DFT results

Rb2TiBrCl5 in I4mm, +2.25% uniaxial strain along [110] by r2SCAN → V/N 29 Å3/atom
HfMgTi2Bi2 in I4mm by PBEsol → V/N 22 Å3/atom